Calculated properties

intermetallic TaFeAl2 (Cmcm, No. 63) / DFT (r2SCAN) / density: 8.15 g/cc / E_compound − E_competing phases: 204 meV/atom / cohesive energy of the solid: 5.09 eV/atom / N(E_F): 0.45 per eV per atom
calcium tin oxide Ca3SnO4 (P21/m, No. 11) / DFT (r2SCAN) / density: 3.88 g/cc / E_compound − E_competing phases: 114 meV/atom / cohesive energy of the solid: 5.30 eV/atom
rock-salt zirconium nitride / DFT (r2SCAN) / density: 7.25 g/cc / cohesive energy of the solid: 7.17 eV/atom / N(E_F): 0.33 per eV per atom [expt.: density = 7.3 g/cm³ (cubic, 293 K), cohesive energy = 335 kcal/mol]
iron niobium oxide Fe2Nb4O13 (C2/m, No. 12) / DFT (r2SCAN) / density: 4.56 g/cc / E_compound − E_competing phases: 40 meV/atom / cohesive energy of the solid: 6.32 eV/atom